Computed values

formula & system & method & remark & core-level In 3d binding-energy shift (relative to the mean line inside the amorphous InGaZnO4 without the defect) [eV] \\
\hline
SiO$_{2}$ on InGaZnO$_{4}$ (both amorphous, model 2) & In atom (bonded to 4 O at 2.12 to 2.36 Å and 1 Si at 2.65 Å; 1.9 Å from the defect's centre; 1.1 Å into the amorphous InGaZnO4 from the interface) at an O vacancy (charge 0; 0.4 Å into the amorphous SiO2 from the interface) in a stack & r2SCAN ΔSCF on HSE06 geometries & atoms' shifts narrowly missed their lab check; one small model of the interface; includes a wider rearrangement of the stack & -0.02 \\